Calculated properties

Ag2BaBSe4 in #121, point defect V_Ag^{0}, 32-atom supercell
functional: DFT-HSE06
D(E) averaged from about 0.4 eV below to about 0.4 eV above E_F: 0.307 states/eV per atom

In3Sc2Sr in #123
functional: GAM
remark: doubtful: it includes the strain energy of another functional's geometry
formation energy: -0.28 eV atom⁻¹

Mo8W in #139, point defect O_i^{0}, 27-atom supercell
functional: HSE12s
D(E) averaged from about 0.4 eV below to about 0.4 eV above E_F: 0.489 states/eV per atom

Cu2SrBaSi2(11-20) surface in #164, slab thickness = 6.1 Å
functional: DFT-r2SCAN
D(E) averaged from about 0.2 eV below to about 0.2 eV above E_F: 0.629 states/eV per atom

AgRhCa6Sr2 in #225, point defect Ba_Sr, 1 out of 8
functional: DFT-r2SCAN
D(E) averaged from about 0.4 eV below to about 0.4 eV above E_F: 0.766 states/eV per atom

Co2Fe2Ge(0001) surface in #166, slab thickness = 12.4 Å
functional: r2SCAN+rVV10
remark: doubtful: it includes the strain energy of another functional's geometry
E_surf: 2.68 J m-2

GaZnMg in #187, point defect In_Zn, 1 out of 12
functional: vdW-DF2
D(E) averaged from about 0.4 eV below to about 0.4 eV above E_F: 0.284 states/eV per atom

TaVW4Mo2 in P-4m2, neutral W vacancy (site 3 of 3), 32-atom cell
functional: DFT-PBEsol
D(E) averaged from about 0.4 eV below to about 0.4 eV above E_F: 0.609 states/eV per atom